{"formula": "Ta2Nb2VC5", "sg": "R3m", "case": "+0.75% biaxial strain in the (0001) plane", "xc": "r2SCAN meta-GGA", "strain along the (0001) plane normal [%]": -0.556}
{"formula": "In2Sn7", "sg": "P-31m", "case": "+0.5% biaxial strain in the (0001) plane", "xc": "r2SCAN meta-GGA", "strain along the (0001) plane normal [%]": -0.367}
{"formula": "La3BiSe2", "sg": "P-3m1, #164", "case": "+1% isotropic strain within the (0001) plane", "xc": "r2SCAN meta-GGA", "strain along the (0001) plane normal [%]": -1.097}
{"formula": "RhCo5Ni4", "sg": "P3m1", "case": "-2.25% biaxial strain in the (0001) plane", "xc": "DFT (PBEsol)", "strain along the (0001) plane normal [%]": 1.421}
{"formula": "Nb2Re2S5Te3", "sg": "P3m1", "case": "-2% biaxial strain in the (0001) plane", "xc": "r²SCAN+D3(BJ)", "strain along the (0001) plane normal [%]": 1.411}
{"formula": "ZrVS2Se2", "sg": "P-3m1, #164", "case": "-2% isotropic strain within the (0001) plane", "xc": "rev-vdW-DF2", "strain along the (0001) plane normal [%]": 0.875}
{"formula": "Sn5S7", "sg": "P-3m1, #164", "case": "+0.8% isotropic strain within the (0001) plane", "xc": "r²SCAN+rVV10", "strain along the (0001) plane normal [%]": -0.914}
{"formula": "Sn2Ta2SSe7", "sg": "P3m1", "case": "+1.6% biaxial strain in the (0001) plane", "xc": "r²SCAN+D3(BJ)", "strain along the (0001) plane normal [%]": -1.004}
{"formula": "Li14P2N6O3", "sg": "P-3", "case": "-1.2% biaxial strain in the (0001) plane", "xc": "r2SCAN meta-GGA", "strain along the (0001) plane normal [%]": 0.607}
{"formula": "TaSiC2", "sg": "P3m1, #156", "case": "-0.8% isotropic strain within the (0001) plane", "xc": "r2SCAN meta-GGA", "strain along the (0001) plane normal [%]": 0.516}
{"formula": "CaCd2P2", "sg": "P-3m1, #164", "case": "-1% isotropic strain within the (0001) plane", "xc": "DFT (PBEsol)", "strain along the (0001) plane normal [%]": 0.714}
{"formula": "Ti2SnPtS8", "sg": "P3m1, #156", "case": "-0.8% isotropic strain within the (0001) plane", "xc": "r²SCAN+rVV10", "strain along the (0001) plane normal [%]": 0.662}
{"formula": "UCo3", "sg": "R-3m, #166", "case": "+4.5% isotropic strain within the (0001) plane", "xc": "DFT (PBEsol)", "strain along the (0001) plane normal [%]": -3.321}
{"formula": "VPt4Si5", "sg": "P3m1, #156", "case": "+1.6% isotropic strain within the (0001) plane", "xc": "r2SCAN meta-GGA", "strain along the (0001) plane normal [%]": -0.983}
{"formula": "Fe2Co", "sg": "P-3m1, #164", "case": "-1.2% isotropic strain within the (0001) plane", "xc": "DFT (PBEsol)", "strain along the (0001) plane normal [%]": 0.802}
{"formula": "Cu2Al5", "sg": "R-3m, #166", "case": "-0.8% isotropic strain within the (0001) plane", "xc": "r2SCAN meta-GGA", "strain along the (0001) plane normal [%]": 0.479}